Crystal & Symmetry & Method & (ρλ)_ab [10⁻¹⁶ Ω m²] & Product of resistivity and electron mean free path along the c direction [10⁻¹⁶ Ω m²] \\
\hline
ZnAgCu & P3m1 & DFT-r2SCAN & 8.349 & 7.968 \\